DFT results

bare Ir(111) slab, surface Ir atom (bonded to 9 Ir, and to Cl of the adsorbate; level with the adsorbate-free surface's top heavy atom; one of 6 alike) beside the adsorbed product of the step MoO2Cl* → MoO2* + Cl* (earlier: MoO2Cl2 dissociates at its bond to Cl), θ = 0.98 nm⁻² / RPBE ΔSCF on r2SCAN+rVV10 geometries (remark: its lab check passed, but had no case like this; the product may have lower forms) / core-level Ir 4f7/2 binding energy (from the Fermi level, calibrated to one measured line) 60.49 eV / core-level Ir 4f7/2 binding-energy shift (relative to the substrate's own line) -0.32 eV